amorphous SiO$_{2}$ film surface carrying 4.1 fluorine atoms per nm², ligand transfer F* + HBr → Br* + HF, which hands Br to a top Si atom (originally bonded to 3 O and 1 F), 1.45 nm² cell | transition-state theory on HSE06-D3(BJ)//r2SCAN+rVV10 (remark: r2SCAN+rVV10 missed its lab check on barriers; one patch of a glass that a learned potential made; the surface is metastable, as it has a lower form) | common logarithm of the reaction frequency per free site in s⁻¹ at 150 °C, gas supplied at 1 Torr -16.5 | common logarithm of the reaction frequency per free site in s⁻¹ at 250 °C, gas supplied at 1 Torr -12.9 | common logarithm of the reaction frequency per free site in s⁻¹ at 350 °C, gas supplied at 1 Torr -10.4 | log10 of the rate constant (s⁻¹) from the adsorbed state at 150 °C -11.5 | log10 of the rate constant (s⁻¹) from the adsorbed state at 250 °C -7.2 | log10 of the rate constant (s⁻¹) from the adsorbed state at 350 °C -4.2
wurtzite ZnO (space group P63mc), S on O's site next to a vacancy of Zn, in its lowest form at each charge | HSE06 (remark: not checked against measurements) | formation energy relative to the unstrained crystal at -1.5% hydrostatic volume strain, charge +1, Fermi energy at the valence band edge 116 meV | formation energy relative to the unstrained crystal at +1.5% hydrostatic volume strain, charge +1, Fermi energy at the valence band edge -143 meV | formation enthalpy change of the defect in charge state +1 with -2% equibiaxial strain in the (001) plane, Fermi energy at the valence-band edge 171 meV | formation enthalpy change of the defect in charge state +1 with +2% equibiaxial strain in the (001) plane, Fermi energy at the valence-band edge -282 meV | ΔE$_{form}$ (-1% strain, uniaxial stress ∥ [100], q = +1, E$_{F}$ at VBM, most stable orientation) 14 meV | ΔE$_{form}$ (+1% strain, uniaxial stress ∥ [100], q = +1, E$_{F}$ at VBM, most stable orientation) -43 meV
TaN(100) (cubic, clean, distorted), Cl atom (in Cl2In; bonded to In, and to Ta of the surface; one of 2 alike) of reacted InCl3 (split into Cl2In (on Ta) and Cl (on Ta)), coverage 0.65 per nm² | r2SCAN ΔSCF on r2SCAN+rVV10 geometries (remark: its lab check passed, but had no case like this; the thin slab distorts; the surface is metastable, as it has a lower form; the slab is probably too thin, so it may be 0.4 eV off; other products may be lower) | Cl 2p3/2 binding energy (referenced to the Fermi level, calibrated to one measured line) 198.73 eV
a 6-atom Fe cluster on monolayer MoTe2, lowest form found, unreacted with the surface | HSE06+D3(BJ)//r2SCAN+rVV10 (remark: the same calculation in r2SCAN+rVV10 missed its lab check; an atom lies within the surface; includes the cost of raising sunken adatoms to the surface; a larger cell may hold a lower, longer shape; the flat form isn't level) | E$_{b}$ = [n E$_{adatom}$/slab − E$_{cluster}$/slab − (n − 1) E$_{slab}$]/n -0.62 eV
α-Al2O3 (space group R-3c), Li on Al's site, charge -2, C3 symmetry, atom: the defect's Li, with 6 O as neighbours | r2SCAN | Einstein wavenumber ν̃_E in the stiffest direction with the remaining atoms held fixed 509 cm^-1 | Einstein-oscillator wavenumber ν̃_E for one atom vibrating along its second-stiffest axis in an otherwise rigid lattice 508 cm^-1 | Einstein-oscillator wavenumber ν̃_E for one atom vibrating along its axis of smallest force constant in an otherwise rigid lattice 402 cm^-1
Ge(111), with one H on each top Ge atom, ordered monolayer of the alkene C20H40 (Ge-H* + R-CH=CH2 → Ge-CH2CH2R*, R = octadecyl), 4.81 molecules per nm², 2 per cell | rev-vdW-DF2 (remark: this kind of calculation missed its lab check) | coating thickness t (highest atom of the surface before coating to highest atom of the monolayer, H ignored) 22.0 Å
Si(100)-(2×1), with one F on each dimer atom, O atom (in CO2; bonded to C, and to Si of the surface) of reacted CO2 (inserted into a surface Si-Si bond), coverage 0.85 per nm² | r2SCAN+rVV10 (remark: other products may be lower) | interatomic distance between bonded O and C atoms 1.37 Å | O–Si(surf) bond length 1.65 Å | height z (z = 0 at the top heavy atom of the adsorbate-free surface) -0.2 Å
cubic In$_{2}$O$_{3}$, Mo-O pair ($\mathrm{Mo_{In}}$–$\mathrm{O_{i}}$), charge +1, C1 symmetry, local vibrational mode: the 3rd highest of 6, mostly of atoms other than the defect's O | PBEsol at r2SCAN's lattice (remark: its lab check passed, but had no case like this) | harmonic vibrational wavenumber 658 cm^-1
hydrogen replacing one titanium atom 1.0 Å below the silicon-terminated (021) face of C49-TiSi$_{2}$, axes a < c < b, H sits at the side of the vacancy, whose formation is included | BEEF-vdW on rescaled rev-vdW-DF2 geometries (remark: the same calculation in rev-vdW-DF2 missed its lab check on pure metals; the real surface would probably be partly covered by its own adatoms; metastable, as the impurity lies lower away from the site) | E$_{f}$(H_Ti) with μ_H = ½ E(H$_{2}$, g) and μ_Ti from bulk Ti 3.10 eV | segregation energy relative to the equivalent site 4.5 Å below the surface (negative if this site is favored) -0.83 eV
bare RuAl(110), ordered monolayer of the alkyne C14H26 (R-C≡CH → RCC* + ½ H2, R = dodecyl), 3.19 molecules per nm², 2 per cell | rev-vdW-DF2 (remark: this kind of calculation missed its lab check; r2SCAN+rVV10's magnetism here may be an artefact; such changes were mostly too negative) | WF shift vs. uncoated substrate -1.06 eV
reaction Ru(cymene)(chd)* → Ru(cyclo[CH2CHCHCHCHCH])(cymene)* + H* on Ru(0001) precovered with 5.7 CO per nm², 1.59 nm² cell, chd: 1,3-cyclohexadiene, cymene: p-cymene | harmonic transition-state theory on optB88-vdW//rev-vdW-DF2 (remark: the same calculation in rev-vdW-DF2 missed its lab check on clean surfaces' barriers; may be too fast, as any rise to the separated fragments isn't counted) | log10(k$_{f}$/s⁻¹) at 200 °C 6.4 | log10(k$_{f}$/s⁻¹) at 300 °C 7.6 | log10(k$_{f}$/s⁻¹) at 400 °C 8.5
(0001)-oriented wurtzite-type Ga$_{0.67}$Sc$_{0.33}$N between Re(0001) electrodes at zero bias, 8 cation planes thick, ordered alloy with zigzag chains of the rarer cation, hcp Re strained to fit the film, single domain, at the interface that the polarization points toward | r2SCAN+rVV10 (remark: not checked against measurements; an interface reacted) | areal number density of film Sc to electrode Re contacts 17.6 per nm² | shortest Sc(film)–Re(electrode) distance 2.68 Å | average Sc(film)–Re(electrode) contact distance 3.54 Å | areal number density of film Ga to electrode Re contacts 21.1 per nm² | shortest Ga(film)–Re(electrode) distance 2.82 Å | average Ga(film)–Re(electrode) contact distance 2.88 Å
a-InZnO (In:Zn = 1:5), Zn atom (bonded to 4 O at 1.93 to 2.05 Å), defect-free, quenched sample 5 | r2SCAN (remark: such values missed their lab check; a learned potential made the glass) | zinc-67 quadrupolar coupling C_Q 13.1 MHz | EFG asymmetry parameter η 0.61
4H-SiC, C-Mg pair ($\mathrm{C_{Si}}$–$\mathrm{Mg_{Si}}$), 4H polytype, charge +1, spin 3/2, on the hexagonal site of Si and the quasi-cubic site of Si, about Cs symmetry, nucleus: Mg with 4 C at 2.13 to 2.24 Å, part of the defect, 3.02 Å from the atom with the most spin | r2SCAN on HSE06 geometries (remark: the sign means little, as η is near 1) | C$_{Q}$(²⁵Mg) 7.00 MHz
sinoite (Si$_{2}$N$_{2}$O), B-P pair ($\mathrm{B_{Si}}$–$\mathrm{P_{Si}}$), charge +1, spin 1/2, about C1 symmetry | HSE06 (remark: not fully relaxed) | combined contribution of all boron atoms to the net spin magnetisation -0.01 electrons | combined contribution of all nitrogen atoms to the net spin magnetisation 0.92 electrons | combined contribution of all oxygen atoms to the net spin magnetisation 0.09 electrons | combined contribution of all phosphorus atoms to the net spin magnetisation 0.00 electrons | combined contribution of all silicon atoms to the net spin magnetisation -0.01 electrons
one boron atom introduced into the amorphous W$_{2}$N structure, in one cell, at the highest saddle of the easiest endless path, with nearby atoms W 1.99, W 2.09, W 2.16, W 2.21 Å away, without zero-point energy | PBEsol on rescaled r2SCAN geometries (remark: not checked against measurements; for H in metallic glasses such barriers are mostly above the measured ones; a learned potential made the glass) | activation energy of permeation per atom, relative to α-rhombohedral B 2.04 eV